Calculated properties

With r²SCAN, we obtain for AcAs2O6Cl in C2/c a calculated Eg (direct) of 3.85 eV and a calculated band gap in the presence of spin-orbit coupling of 3.75 eV.
With r²SCAN, we obtain for AgAuO2 in P21/c an Ag 4d orbital occupancy per atom of 9.8, a centroid of the occupied Ag 4d PDOS (E_VBM = 0) of -2.66 eV, an Au 5d orbital occupancy per atom of 8.8, a centroid of the occupied Au 5d PDOS (E_VBM = 0) of -4.44 eV, an O 2p orbital occupancy per atom of 5.0 and a centroid of the occupied O 2p PDOS (E_VBM = 0) of -4.04 eV.